DFT results

PBEsol predicts that the thorium selenide ThSe (Fm-3m) has an Allen–Dynes logarithmic average frequency of 6.0 meV and a λ⟨ω²⟩ of 38 meV².
r2SCAN, for the best-conducting or the mean polarisation predicts that intermetallic SrCa2Pt (Cmcm) (remark: above a zero of ε1 at 3.01 eV that is too damped to count) has a lowest plasmon energy ħω_p (highest-conductivity or averaged polarization) of 9.16 eV.